Compound; Space group; Theory; Longest Ge–neighbour distance in the first coordination sphere [angstrom]
SnSi₃CGe₃; Amm2; GGA-PBEsol; 2.655